First-principles data

With r2SCAN+rVV10 shifted to the HSE06 gap, we obtain for Tl2CdUS4 (space group #10) a refractive index at 589 nm for light polarized almost perpendicular to the bc plane of 2.73, a n at 589 nm along the indicatrix axis 7° from the crystallographic c axis of 2.87 and an index of refraction along b at a wavelength of 589 nm of 2.94.
Calculations on Na5RhO4 (space group C2/m) with r2SCAN shifted to the HSE06 gap yield a n at 589 nm along the indicatrix axis 32° from the crystallographic c axis of 1.81, a RI at 589 nm (vibration direction 52° from a) of 2.12 and a refractive index at 589 nm in a direction 14° from the b axis of 2.39.